- AgCu₃ [P4/mmm], (110) surface plane, 5.7 Å thick film: PBEsol specific surface energy 1.50 J/m²
- NbGa [I4₁/amd], (001) surface plane, 19.7 Å thick film: PET-OMat-S (machine-learned potential) specific surface energy 1.95 J/m²
- ZrTi₂In₅ [I4/mmm], (100) surface plane, 8.5 Å thick film: PET-OMat-S (machine-learned potential) specific surface energy 1.05 J/m²
- LaCo₂AsN [Cmcm], (100) surface plane, 3.7 Å thick film: WC (remark: doubtful: it includes the strain energy of another functional's geometry) specific surface energy 1.56 J/m²
- Mo₄Cr₃ [I4/mmm], (100) surface plane, 6.0 Å thick film: HSE06 (remark: doubtful: it includes the strain energy of another functional's geometry) specific surface energy 3.51 J/m²
- CsSnBi [P6₃mc], (101̄0) surface plane, 15.8 Å thick film: r2SCAN specific surface energy 0.41 J/m²
- Y₂CoZn [P4/mmm], (110) surface plane, 4.8 Å thick film: HSEsol (remark: doubtful: it includes the strain energy of another functional's geometry) specific surface energy 1.36 J/m²
- Mg₂SiO₄ [Fddd], (001) surface plane, 13.5 Å thick film: rigid-ion Morse (force field) specific surface energy 1.40 J/m²
- Mg3N2 [R-3c], (11-20) surface, 5.4 Å film: LDA (remark: doubtful: it includes the strain energy of another functional's geometry) specific surface energy 1.87 J/m²
- TaMnFeSn [F4̄3m], (110) surface plane, 8.6 Å thick film: PBEsol (remark: doubtful) specific surface energy 2.18 J/m²
- SmRh2Ge2 [I4/mmm], (100) surface, 4.1 Å film: PBEsol specific surface energy 1.60 J/m²
- NiCu₂Zn₃ [P3̄m1], (101̄0) surface plane, 10.6 Å thick film: PBEsol specific surface energy 1.67 J/m²